* vysotskite (PdS), palladium vacancy, Wyckoff 4j, (x, y, z) = (0.47, 0.26, 0), defect E_f minimized over growth conditions: r²SCAN with HSE06 band edges formation energy with the Fermi level at midgap 1.99 eV
* olivine-type MgAl2S4, sulfur vacancy, on the 8d position, fractional coordinates 0.16, 0.5, 0.24: r²SCAN with HSE06 band edges (remark: further charges may be stable) free-to-bound emission linewidth at 300 K (hole capture in charge state 0) 0.58 eV
* Sr6ZrO8 (No. 225), fluorine atom occupying an oxygen lattice site, at (0.21, 0, 0) on a 24e lattice site: r²SCAN with HSE06 band edges (remark: further charges may be stable) no-phonon line energy for hole trapping by the defect in charge state 0 4.91 eV, relaxation energy for hole capture in charge state 0 1.00 eV, avg. phonon energy (h⁺ capture at q = 0) 58 meV, Huang–Rhys factor S (lower bound, hole capture, q = 0) 17.2, classical barrier height Eb for nonradiative h⁺ capture at q = 0 3.80 eV, vertical emission energy for radiative hole capture by the 0 state 3.91 eV
* SrIn2S4 (No. 70), indium self-interstitial: r²SCAN+rVV10 with HSE06 band edges (remark: further charges may be stable) emission bandwidth at 300 K for electron capture by a center of charge +2 0.47 eV
* Ca2ThSi8O20 (I422), F on O's site, site 16k at 0.11 0.26 0.92: r²SCAN with HSE06 band edges no-phonon line energy for hole trapping by the defect in charge state -1 4.78 eV, relaxation energy for hole capture in charge state -1 1.59 eV, avg. phonon energy (h⁺ capture at q = -1) 74 meV, classical barrier height Eb for nonradiative h⁺ capture at q = -1 1.60 eV, vertical emission energy for radiative hole capture by the -1 state 3.19 eV, free-to-bound emission linewidth at 300 K (hole capture in charge state -1) 0.86 eV
* BaZrO3 (No. 167), oxygen self-interstitial, at the allowed chemical potentials that minimize its formation energy: r²SCAN with HSE06 band edges (remark: further charges may be stable) formation energy with the Fermi level at midgap 2.08 eV
* Sn2OF2(100) surface (No. 12), Sn termination above 2 F, from the bulk band edges: DFT-HSE06 electron affinity 2.1 eV
* Zr3SiO8 (I-42m), (001) surface, ending in 2 O over 2 Zr, from the bulk band edges: DFT-r2SCAN electron affinity 3.4 eV
* pyrochlore Lu2V2O7(331) surface (No. 227), O termination above O and Lu3VO4: DFT-r2SCAN work function 4.5 eV
* Ba4O3 (R-3m), (01-12) surface, ending in Ba over half a plane of O, Ba and O: r²SCAN+rVV10 surface energy per unit area 0.6 J/m2
* ordered GeSe0.875S0.125 (No. 2), cobalt atom occupying a germanium lattice site, Wyckoff site 2i, x = 0.33, y = 0.73, z = 0.63: r²SCAN+rVV10 with HSE06 band edges zero-phonon line (ZPL) for electron capture at q = 0 0.74 eV, Franck–Condon shift for electron capture at charge 0 0.25 eV, mean energy of the phonons coupled to electron capture by a center of charge 0 14 meV, lower-bound Huang-Rhys factor for capture of an electron by the defect with charge 0 18.1, classical nonradiative multiphonon (NMP) barrier for electron capture in charge state 0 0.25 eV, free-to-bound emission peak (radiative electron capture, initial q = 0) 0.50 eV
* AgBiZrS4(010) surface (No. 74), half a plane of Bi termination above S, from the bulk band edges: DFT-HSE06 electron affinity 3.9 eV
* Fe3C-type Pd3Si, isolated As impurity: DFT-r2SCAN (remark: it replaces Si; with a chemical potential of -2.33 eV for the replaced atom) solution enthalpy referenced to the pure solute element -1.33 eV
* BaSr3O4 (Cmmm), O vacancy, site 4h at 0.26 0 0.5: r²SCAN with HSE06 band edges (remark: further charges may be stable) no-phonon line energy for hole trapping by the defect in charge state +1 2.43 eV, relaxation energy for hole capture in charge state +1 0.72 eV, avg. phonon energy (h⁺ capture at q = +1) 39 meV, Huang–Rhys factor S (lower bound, hole capture, q = +1) 18.5, classical barrier height Eb for nonradiative h⁺ capture at q = +1 1.02 eV, vertical emission energy for radiative hole capture by the +1 state 1.71 eV
* Ca3Al2P4 (No. 15), phosphorus on the aluminum site, at the allowed chemical potentials that minimize its formation energy: r²SCAN with HSE06 band edges (remark: further charges may be stable) formation energy with the Fermi level at midgap 1.57 eV
* Sr2Zn2O2SeS (P3m1), Li on Sr's site, site 1b at 1/3 2/3 0.49: r²SCAN with HSE06 band edges (remark: further charges may be stable) unpaired electron count at charge 0 1, unpaired electron count at charge -1 0.00